First-principles data

TaW3O12(NO2) (R-3m), element: O
functional: r2SCAN, initial state alone
average oxygen 1s XPS binding energy (initial-state estimate): 527.67 eV
site-to-site spread (max − min) of O 1s binding energies in the initial-state approximation: 7.33 eV